DFT results

Crystal, System, Functional, Remark, √(C_33^D/ρ) [km/s]
w-Al₀.₆₇Sc₀.₃₃N:B with B at 12.5% of cation sites, "cell and ions relaxed to zero stress, single Al₂₆Sc₁₆B₆N₄₈ SQS cell", DFT-LDA, -, 7.83
w-AlN:B with B at 8.33% of cation sites, "(0001) growth plane, +3% biaxial strain, disorder represented by a single quasi-random Al₄₄B₄N₄₈ supercell", DFT-LDA, not checked against measurements, 10.39
w-GaN:Sb with Sb at 33.3% of cation sites, "cell and ions relaxed to zero stress, single Ga₃₂Sb₁₆N₄₈ SQS cell", hybrid DFT (HSE06), not checked against measurements, 4.63
wurtzite GaN with In on 33.3% of the cation sites, "(0001) film at +3% biaxial strain, one quasi-random Ga32In16N48 cell", DFT (r2SCAN), not checked against measurements, 6.77
wurtzite Al0.75Sc0.25N with B on 8.33% of the cation sites, "(0001) film at -3% biaxial strain, one quasi-random Al32Sc12B4N48 cell", DFT (r2SCAN), not checked against measurements, 9.96
wurtzite-type AlN with calcium substituted on 8.33% and hafnium on 8.33% of the cation sites, "(0001) growth plane, +3% biaxial strain, disorder represented by a single quasi-random Al₄₀Ca₄Hf₄N₄₈ supercell", DFT-LDA, not checked against measurements, 8.17
w-GaN:Sc with Sc at 8.33% of cation sites, "(0001) growth plane, +3% biaxial strain, disorder represented by a single quasi-random Ga₄₄Sc₄N₄₈ supercell", DFT (r2SCAN), not checked against measurements, 7.45
"Be-substituted wurtzite AlN, 12.5% on cation sites, with 4.17% of N sites vacant to compensate", "cell and ions relaxed to zero stress, single Al₄₂Be₆N₄₆ SQS cell", DFT-LDA, -, 10.70
ZnO (wurtzite), (0001) thin film under 0% biaxial strain, DFT (PBEsol), not checked against measurements, 6.37
"GaN (wurtzite), Ge content 6.25% of cation sites, compensating cation vacancies 2.08% of cation sites", "cell and ions relaxed to zero stress, single Ga₄₄Ge₃N₄₈ SQS cell", DFT (r2SCAN), not checked against measurements, 8.03
w-AlN:La with La at 8.33% of cation sites, "(0001) growth plane, -1% biaxial strain, disorder represented by a single quasi-random Al₄₄La₄N₄₈ supercell", DFT (r2SCAN), not checked against measurements, 9.91
wurtzite-type AlN with magnesium substituted on 12.5% and tin on 12.5% of the cation sites, "cell and ions relaxed to zero stress, single Al₃₆Mg₆Sn₆N₄₈ SQS cell", DFT (r2SCAN), -, 9.44
wurtzite Al0.75Sc0.25N with Y on 16.7% of the cation sites, "(0001) film at -1% biaxial strain, one quasi-random Al28Sc12Y8N48 cell", DFT-LDA, not checked against measurements, 7.94
wurtzite-type GaN with zinc substituted on 8.33% and silicon on 8.33% of the cation sites, "cell and ions relaxed to zero stress, single Ga₄₀Zn₄Si₄N₄₈ SQS cell", DFT (PBEsol), not checked against measurements, 8.00
wurtzite-type AlN with zinc substituted on 25% and tungsten on 8.33% of the cation sites, "cell and ions relaxed to zero stress, single Al₃₂Zn₁₂W₄N₄₈ SQS cell", r2SCAN+rVV10, "the gap is narrow, which makes responses unsure", 8.24
wurtzite-type AlN with zinc substituted on 16.7% and zirconium on 16.7% of the cation sites, "(0001) growth plane, 0% biaxial strain, disorder represented by a single quasi-random Al₃₂Zn₈Zr₈N₄₈ supercell", DFT (r2SCAN), not checked against measurements, 8.40